{"compound": "YbZnSn", "space_group": "No. 186", "system": "(101̄0) surface plane, d_slab = 15.9 Å", "method": "PBEsol", "work function [eV]": 4.5}
{"compound": "CsAlC2O6", "space_group": "R-3", "system": "neutral Ar interstitial, 40-atom cell, from the pure elements", "method": "HSE06", "formation energy [eV]": 1.8}
{"compound": "Fe5Sn", "space_group": "C2/m", "method": "PBEsol", "volume [Å³/atom]": 12}
{"compound": "NdAlSiGe", "space_group": "P3m1", "method": "PBEsol", "formation energy [eV/atom]": -0.5}
{"compound": "PdTl₂F₆", "space_group": "No. 225", "system": "indium at the thallium position, sublattice concentration 1/8", "method": "PBEsol", "lattice constant a [Å]": 8.524, "mean distance from the doped site to its 12 nearest neighbours [Å]": 3.014, "change in volume per atom [%]": -0.212}
{"compound": "Li3NbO4", "space_group": "I-43m", "system": "Mo substituting for Nb, 1 in 4", "method": "r2SCAN", "lattice constant a [Å]": 8.381, "mean distance from the doped site to its 3 nearest neighbours [Å]": 1.875, "change in volume per atom [%]": -0.565}
{"compound": "ZrInSb2", "space_group": "Amm2", "system": "neutral Zr-on-Sb antisite (5-fold site), 24-atom cell, from the pure elements", "method": "r²SCAN+D3(BJ)-ATM+SOC", "remark": "doubtful: it includes the strain energy of another functional's geometry", "formation energy [eV]": 2.0}
{"compound": "Y₃Ni₂Si₂", "space_group": "No. 71", "system": "(010) surface plane, d_slab = 8.1 Å", "method": "HSE06", "calculated band gap [eV]": 0.0}
{"compound": "CoPdSi4", "space_group": "R-3m", "method": "PBEsol", "volume [Å³/atom]": 14}
{"compound": "La₂Rh₂Pd₄B", "space_group": "No. 123", "system": "neutral palladium vacancy (13-fold site), supercell of 36 atoms", "method": "r2SCAN", "mean outward shift of the defect site's first shell of neighbours [Å]": -0.157, "largest shift of a host atom [Å]": 0.157}
{"compound": "Mg₃La₄", "space_group": "No. 65", "system": "tin at the magnesium position, sublattice concentration 1/12", "method": "r2SCAN", "lattice constant a [Å]": 6.186, "lattice constant b [Å]": 10.70, "lattice constant c [Å]": 6.729, "mean distance from the doped site to its 4 nearest neighbours [Å]": 3.105, "change in volume per atom [%]": -0.748}
{"compound": "Hf₃O", "space_group": "No. 182", "system": "(112̄0) surface plane, d_slab = 5.5 Å", "method": "PBEsol", "surface energy [J/m2]": 2.5}
{"compound": "scheelite-type calcium molybdate", "space_group": "No. 88", "system": "lutetium at the calcium position, sublattice concentration 1/8", "method": "r2SCAN", "lattice constant a [Å]": 5.204, "lattice constant c [Å]": 11.32, "mean distance from the doped site to its 8 nearest neighbours [Å]": 2.335, "change in volume per atom [%]": -1.436}
{"compound": "Ca2AgBiS4", "space_group": "P2/m", "method": "r2SCAN", "calculated band gap [eV]": 1.5}
{"compound": "Ag₂In₂Te₃Se", "space_group": "No. 7", "method": "PBEsol", "formation energy [eV/atom]": -0.2}
{"compound": "BaSrMgTaO6", "space_group": "F-43m", "system": "neutral O vacancy, 40-atom cell", "method": "HISS", "density of states within about 0.4 eV of the Fermi level [states/eV per atom]": 0.392}